Simulation summary

## gas-phase proton-transfer reaction Nb(CH3)3Cl2 + HI → Nb(CH3)2Cl2I + CH4
transition-state theory with Eckart tunneling on ωB97M-V//ωB97X-D3(BJ) results
remark: this method missed its lab check on rates
log₁₀[k∞(100 °C)/(cm³ molec⁻¹ s⁻¹)]: -20.2
log₁₀[k∞(200 °C)/(cm³ molec⁻¹ s⁻¹)]: -18.8
log₁₀[k∞(300 °C)/(cm³ molec⁻¹ s⁻¹)]: -17.8
log₁₀[k∞(400 °C)/(cm³ molec⁻¹ s⁻¹)]: -17.1

## orthorhombic ZrSi2 (Cmcm), vacancy-mediated Cr diffusion, substitutional on the Zr site, bound to V_Zr, lattice parameters c < a < b
DFT-r2SCAN results
remark: not checked against measurements; an upper bound; activation energies built on it missed their lab check
migration barrier Em (∥ [100]): 4.05 eV
in-plane (010) migration barrier, upper bound: 4.15 eV
upper bound on the migration barrier for three-dimensional diffusion: 5.27 eV
highest transition-state energy among the impurity hops, referenced to the ground-state impurity–vacancy complex: 2.95 eV

## exit-channel complex of the gas-phase ZrH3F + SiH4 → ZrH4 + SiH3F ligand exchange, calculated as a singlet
ωB97X-D3(BJ) results
r(Si–F) for the bond made in the reaction: 1.62 Å
Si-F Mayer bond order (bond formed by the reaction): 1.09

## a-InGaZnO (In:Ga:Zn = 1:3:6), O atom (bonded to 1 Ga and 2 Zn; 2.75 Å from the defect) at an O vacancy with one H 2.5 Å away (charge -1; as H on metal; the missing O was bonded to 1 Ga and 2 Zn; the metals nearest to the vacant site are Zn at 1.3 Å, Ga at 1.7 Å, Ga at 2.8 Å, Zn at 2.9 Å and Zn at 3.4 Å)
DFT-r2SCAN results
remark: such values missed their lab check; a learned potential made the glass; metals trap two of the electrons, and in HSE06 such forms are almost never as stable as charge +1
¹⁷O quadrupolar coupling constant C_Q: 5.33 MHz
η (EFG): 0.12

## the third intermediate in the aqueous cleavage of the Si-O bond of SiF3-OSn(OH)3 (a cluster model of a silicate of Sn) by water (helped by H3PO4), 3 further explicit waters, etchant at 1 mol/L, associative path; at this point: adduct
B3LYP-D4/C-PCM results
silicon–oxygen separation along the bond to the leaving group: 1.705 Å

## HF + GeF2(OH)(OSiH3) reaction yielding SiH3(OH) + GeF3(OH) in water, purely implicit solvation in pure water, undissociated molecules at 1 M
r2SCAN-D4/SMD//B3LYP-D4 results
remark: checked against only a few measurements; the continuum hydrates HF too weakly
ΔG at 25 °C: -15.3 kJ/mol

## aqueous cleavage of the Si-Si bond of Si(OH)3-SiH2PH2 (a cluster model of phosphorus-doped silicon) by water, 3 additional explicit water molecules, pure water, associative mechanism
DLPNO-CCSD(T)/CBS//B3LYP-D4 plus ωB97M-V/SMD solvation results
remark: this method missed its lab check
activation free energy at 25 °C (largest rise from the reactants or any earlier minimum): 107.7 kJ/mol
lg(k/s⁻¹) per bond from Eyring theory in pure H2O at 25 °C: -6.1

## an interstitial N2 molecule in amorphous In-Ga-Zn oxide (In:Ga:Zn = 1:1:2), at a site beside a void where it rests at charge 0 as an N2 molecule, with N bonded to no metal, and N bonded to no metal, Fermi level at the conduction band minimum, against N2 gas
DFT-r2SCAN results
remark: a learned potential made the glass; not checked against measurements; without dispersion; one site in one model
formation energy at charge 0: 0.63 eV